DFT results

r²SCAN run on Zn5O4S in P63/mmc finished: K_0 = 162 GPa
HSE06 run on Be4ZnTe4Se in R3m, temperature: 300 finished: κ_L along the highest-κ_L direction (BTE, HSE06, 300 K) = 36.39 W/mK, direction-averaged LTC in the isotopically pure limit at 300 K (phonon BTE at the HSE06 level) = 37.56 W/mK, four-phonon scattering fraction for heat-carrying phonons at 300 K (BTE, HSE06) = 8.0 %, Λ at κ_cum/κ_L = 0.5 (HSE06 phonon BTE, 300 K) = 132.3 nm, 300 K lattice thermal conductivity (LTC) along a from the Peierls–Boltzmann equation using HSE06 = 36.39 W/mK, lattice thermal conductivity along the b axis at 300 K from the Boltzmann transport equation with HSE06 = 36.39 W/mK